Computed values

Pt₂Si(101) (I4/mmm) on an AlP(110) (F4̄3m) substrate was studied in r2SCAN+rVV10, where its d_min (film–substrate) equals 2.32 Å and its interface dipole barrier equals 0.08 eV.